First-principles data

Crystal	Case	Functional	Remark	Enthalpy at 298 K relative to the separated reactants [kJ/mol]
product adduct in the gas-phase ligand-exchange reaction of TiHBr3 with AlH3 to give TiH2Br2 and AlH2Br	spin-zero state	PW6B95-D3(BJ)//ωB97X-D3(BJ)	not checked against measurements	-116.2
pre-reactive complex for gas-phase ligand exchange between RuHF4 and AlH3 to form RuH2F3 and AlH2F	quartet state	PW6B95-D3(BJ)//ωB97X-D3(BJ) (ωB97X-V for some structures)	not checked against measurements	-175.6
the reactant complex of the gas-phase ligand exchange Nb(CH3)3Cl2 + BH3 → NbH(CH3)2Cl2 + BH2CH3	singlet	PW6B95-D3(BJ)//ωB97X-D3(BJ)	not checked against measurements	-96.3
reactant complex of the gas-phase abstraction Ru(C2H5)Cp(CO)2 + F → Ru(C2H4)Cp(CO)2 + HF	spin doublet	PW6B95-D3(BJ)//ωB97X-D3(BJ)	not checked against measurements	-164.9
gas-phase adduct of CuI with H2O preceding oxidative addition to form CuH(OH)I	spin-zero state	r2SCAN-D4//ωB97X-D3(BJ)	not checked against measurements	-111.6
intermediate minimum on the potential energy surface for the gas-phase oxidative addition Ru(CH2CHCH2)2 + Si2H6 → Ru(CH2CHCH2)2(SiH3)2	singlet state, after bond formation but before bond cleavage	ωB97M-V//ωB97X-D3(BJ)	not checked against measurements	-172.1
pre-reactive complex for gas-phase ligand exchange between WH3Br2 and AlH3 to form WH4Br and AlH2Br	spin doublet	PBE0-D3(BJ)//ωB97X-D3(BJ)	not checked against measurements; strong spin-orbit coupling is left out	-164.7
intermediate minimum on the potential energy surface for the gas-phase oxidative addition Mo(CH2CHCHCH2)2 + H2 → MoH2(CH2CHCHCH2)2	triplet electronic state, with both the bonds the reaction breaks and those it forms	ωB97M-V//ωB97X-D3(BJ)	not checked against measurements	-12.2